Calculated properties

When the etch step (*Ge)2(*GeCl)GeCl + NH3(g) → (*Ge)2(*GeCl)Ge(NH2) + HCl(g) (NH3 replacing Cl) on dimerized Ge(100)-(2×1) with one terminal Ge-Cl bond per dimer atom (1.28 nm² cell) is calculated with HSE06-D3(BJ)//r2SCAN+rVV10 (remark: its k-points omit Γ, so the gap may be too wide), the calculated electronic band gap of the thin slab prior to the step, with surface states included is 1.69 eV, the position of the slab's highest filled level prior to reaction, with the vacuum level set to zero is -6.68 eV, the E_LUMO − E_vac of the slab before reaction is -5.00 eV, the calculated E_LUMO − E_HOMO of the reacted thin slab (surface states counted, any gas product removed) is 1.71 eV, the slab HOMO energy vs. vacuum after reaction, with any gas-phase product removed is -6.41 eV and the position of the slab's lowest empty electronic level after the step and loss of any gaseous product (vacuum level set to zero) is -4.70 eV.

When the etch step CHF3(g) → CF2 (near the surface, with no covalent bond to it) + F (on 1 Sn) + H (on 1 O) (CHF3 breaking its C-F bond) on bare (110) surface of rutile SnO2 (1.29 nm² cell) is calculated with HSE06-D3(BJ)//r2SCAN+rVV10 (remark: sensitive to the slab's thickness), the calculated electronic band gap of the thin slab prior to the step, with surface states included is 2.39 eV, the position of the slab's highest filled level prior to reaction, with the vacuum level set to zero is -8.66 eV, the E_LUMO − E_vac of the slab before reaction is -6.28 eV and the calculated band gap of the thin slab at the transition state, including surface states is 2.44 eV.

When a neutral Sb atom on Si's site in strained H:Si(001)-2×1 (ε∥ = −3.0%) (2.22 nm² cell) is calculated with HSE06-D3(BJ)//r2SCAN+rVV10 (remark: a state is metallic, and so sensitive to the k-mesh; its electronic state is in doubt; its k-points omit Γ, so the gap may be too wide), the calculated gap of the thin slab with its surface states (with Sb in the top atomic layer) is 0.05 eV, the calculated gap of the thin slab with its surface states (with Sb in the second atomic layer) is 0.06 eV, the calculated gap of the thin slab with its surface states (with Sb in the third atomic layer (between the dimer rows)) is 0.05 eV, the calculated gap of the thin slab with its surface states (with Sb in the third atomic layer (under a dimer row)) is 0.05 eV, the calculated gap of the thin slab with its surface states (with Sb in the fourth atomic layer (between the dimer rows)) is 0.05 eV and the calculated gap of the thin slab with its surface states (with Sb in the fourth atomic layer (under a dimer row)) is 0.05 eV.

When the reaction N-AlMe2* + H → N-AlMe(CH2)* + H2 (hydrogen abstraction by a radical; following N-H* + AlMe3 → N-AlMe2* + CH4; the grafted Al is bonded to one N and one NH2 of the surface) on AlN(10-10) surface with one NH2 bonded to each topmost Al atom and one H to each topmost N atom (0.93 nm² cell) is calculated with HSE06-D3(BJ)//r2SCAN+rVV10, the calculated thin-slab band gap with surface states for the starting surface is 4.93 eV, the ε_HOMO of the starting slab relative to the vacuum level is -6.18 eV, the vacuum-referenced LUMO level of the slab prior to the reaction is -1.25 eV, the calculated thin-slab band gap including surface states at the transition state is 3.07 eV, the calculated thin-slab band gap with surface states for the product surface after any gaseous product has desorbed is 3.61 eV and the slab HOMO energy vs. vacuum after reaction (any gas-phase product removed) is -5.82 eV.

When the etch step (*Si)3Si• + BCl3(g) → (*Si)3SiCl + BCl2(g) (the dangling bond taking Cl from BCl3) on Si(111), with one H on each top Si atom (1.15 nm² cell) is calculated with HSE06-D3(BJ)//r2SCAN+rVV10 (remark: its k-points omit Γ, so the gap may be too wide), the calculated electronic band gap of the thin slab prior to the step, with surface states included is 1.50 eV, the position of the slab's highest filled level prior to reaction, with the vacuum level set to zero is -5.30 eV, the E_LUMO − E_vac of the slab before reaction is -3.79 eV, the calculated band gap of the thin slab at the transition state, including surface states is 1.29 eV, the calculated E_LUMO − E_HOMO of the reacted thin slab (surface states counted, any gas product removed) is 1.85 eV and the slab HOMO energy vs. vacuum after reaction, with any gas-phase product removed is -5.49 eV.

We ran HSE06-D3(BJ)//r2SCAN+rVV10 on the etch step (*O)3Si(CH3) + HF(g) → (*O)3SiF + CH4(g) (HF replacing CH3) on amorphous SiO2 with a surface Si-CH3 density of 4.1 nm⁻² (at the Si that starts bonded to O at 1.61, O at 1.64, O at 1.66 and C at 1.84 Å, whose 1.84 Å bond breaks, 1.45 nm² cell) (remark: one patch of a glass that a learned potential made; one site of one small amorphous model) and found that its calculated electronic band gap of the thin slab prior to the step, with surface states included is 6.96 eV, its position of the slab's highest filled level prior to reaction, with the vacuum level set to zero is -7.94 eV, its E_LUMO − E_vac of the slab before reaction is -0.98 eV and its calculated band gap of the thin slab at the transition state, including surface states is 6.91 eV.

We ran HSE06-D3(BJ)//r2SCAN+rVV10 on the etch step (*N)SiF3 + H2O(g) → *NH + SiF3(OH)(g) (H2O breaking the last Si-N back bond; once the site has reacted with 2 HF) on a-Si3N4 (4.3 F nm⁻², 4.3 NH nm⁻²) (at the Si that starts bonded to F at 1.57, F at 1.57, F at 1.58 and N at 1.68 Å, whose 1.68 Å bond breaks, 1.16 nm² cell) (remark: one patch of a glass that a learned potential made; one site of one small amorphous model; the reference surface relaxed to a lower form; the surface is metastable, as it has a lower form) and found that its calculated electronic band gap of the thin slab prior to the step, with surface states included is 5.09 eV, its position of the slab's highest filled level prior to reaction, with the vacuum level set to zero is -7.08 eV and its E_LUMO − E_vac of the slab before reaction is -1.99 eV.

When the etch step (*GeH)(*Si)2Si(OH) + H2O(g) → (*Si)2Si(OH)2 + *GeH2 (H2O breaking the Si-Ge dimer bond) on (2×1) Si0.5Ge0.5(100) with one hydrogen atom chemisorbed on each atom of the surface dimers (at the Si that starts bonded to O at 1.66, Si at 2.35, Si at 2.36 and Ge at 2.47 Å, whose 2.47 Å bond breaks, 1.22 nm² cell) is calculated with HSE06-D3(BJ)//r2SCAN+rVV10 (remark: its k-points omit Γ, so the gap may be too wide; one random arrangement of the alloy), the calculated electronic band gap of the thin slab prior to the step, with surface states included is 2.01 eV, the position of the slab's highest filled level prior to reaction, with the vacuum level set to zero is -5.20 eV, the E_LUMO − E_vac of the slab before reaction is -3.19 eV, the calculated band gap of the thin slab at the transition state, including surface states is 2.01 eV and the calculated band gap of the thin slab with adsorbed products, including surface states is 2.11 eV.

We ran HSE06-D3(BJ)//r2SCAN+rVV10 on the reaction H(g) + SiH3* → SiH2* + H2(g) (abstraction by a radical) at a surface C atom on otherwise H-covered 4H-SiC(000-1) (a neighbouring C bears H, 0.98 nm² cell) (remark: its k-points omit Γ, so the gap may be too wide) and found that its calculated thin-slab band gap with surface states for the starting surface is 3.81 eV, its ε_HOMO of the starting slab relative to the vacuum level is -4.96 eV, its vacuum-referenced LUMO level of the slab prior to the reaction is -1.14 eV, its calculated thin-slab band gap with surface states for the product surface after any gaseous product has desorbed is 2.57 eV, its slab HOMO energy vs. vacuum after reaction (any gas-phase product removed) is -4.95 eV and its position of the reacted slab's lowest empty electronic state relative to E_vac after release of any product gas is -2.38 eV.

We ran HSE06-D3(BJ)//r2SCAN+rVV10 on the etch step *OH + *OH → *O + H2O(g) (H2O forming from OH and a neighbouring OH; once the site has reacted with 2 HBr) on clean MgO(100) surface (1.41 nm² cell) (remark: the saddle covers only a later part of the step) and found that its calculated band gap of the thin slab at the transition state, including surface states is 3.88 eV.

We ran HSE06-D3(BJ)//r2SCAN+rVV10 on the etch step (*NH)2(*O)Si(OH) + HF(g) + HF(g) → (*NH)2(*O)SiF + HF(g) + H2O(g) (HF replacing OH, with a second HF as the proton's relay) on amorphous Si2N2O with 1.7 NH2, 3.4 OH and 3.4 NH per nm² (at the Si that starts bonded to O at 1.62, O at 1.66, N at 1.70 and N at 1.73 Å, whose 1.62 Å bond breaks, 1.18 nm² cell) (remark: one patch of a glass that a learned potential made; one site of one small amorphous model; the saddle covers only a later part of the step; the surface is metastable, as it has a lower form) and found that its calculated band gap of the thin slab at the transition state, including surface states is 5.16 eV.

We ran HSE06-D3(BJ)//r2SCAN+rVV10 on the etch step *InF2 + *O + HF(g) + HF(g) → *InF2-F + *O-H + HF(g) (HF splitting its H-F bond over InF2 and O, with a second HF as the proton's relay) on fluorinated (111) surface of bixbyite In2O3 bearing 3.4 bridging fluorine atoms per square nanometer (1.78 nm² cell) and found that its calculated electronic band gap of the thin slab prior to the step, with surface states included is 2.70 eV, its position of the slab's highest filled level prior to reaction, with the vacuum level set to zero is -7.98 eV, its E_LUMO − E_vac of the slab before reaction is -5.27 eV, its calculated E_LUMO − E_HOMO of the reacted thin slab (surface states counted, any gas product removed) is 2.72 eV, its slab HOMO energy vs. vacuum after reaction, with any gas-phase product removed is -8.18 eV and its position of the slab's lowest empty electronic level after the step and loss of any gaseous product (vacuum level set to zero) is -5.46 eV.

We ran HSE06-D3(BJ)//r2SCAN+rVV10 on the reaction GaCl(g) → GaCl* (adsorption of a growth species) on H-terminated GaP(001)-(2×2) (one H on each dimer, 1.18 nm² cell) (remark: its k-points omit Γ, so the gap may be too wide) and found that its calculated gap of the thin slab with its surface states (before adsorption) is 2.46 eV, its highest occupied level of the slab (before adsorption, relative to vacuum) is -5.35 eV, its lowest unoccupied level of the slab (before adsorption, relative to vacuum) is -2.90 eV, its calculated gap of the thin slab with its surface states (with the molecule adsorbed) is 2.43 eV, its highest occupied level of the slab (with the molecule adsorbed, relative to vacuum) is -5.44 eV and its lowest unoccupied level of the slab (with the molecule adsorbed, relative to vacuum) is -3.01 eV.

We ran HSE06-D3(BJ)//r2SCAN+rVV10 on the reaction O-H* + WF6 → O-WF5* + HF (first ligand exchange) on hydroxylated monoclinic ZrO2(-111), with 4.5 bridging OH per nm² (1.33 nm² cell) and found that its calculated thin-slab band gap with surface states for the starting surface is 5.54 eV, its ε_HOMO of the starting slab relative to the vacuum level is -7.23 eV and its vacuum-referenced LUMO level of the slab prior to the reaction is -1.69 eV.